{"compound": "bare anatase-phase TiO2 (101) substrate", "system": "surface O atom (bonded to 2 Ti, and to Al of the adsorbate; level with the adsorbate-free surface's top heavy atom) beside intact adsorbed AlMe2Cl, θ = 0.86 nm⁻²", "method": "r2SCAN+rVV10", "shortest bond length O-Ti [Å]": 1.91, "longest bond length O-Ti [Å]": 1.97, "bond length O-Al (to the adsorbate) [Å]": 1.84}